Simulation summary

Formula & Symmetry & System & Functional & Remark & Substitution energy [eV] \\
\hline
SrAg₆Sn₂ & P4/mmm & Pb substitutional on Ag (14-fold site), 1/24 substitution & r2SCAN+SOC & doubtful: it includes the strain energy of another functional's geometry & 0.7 \\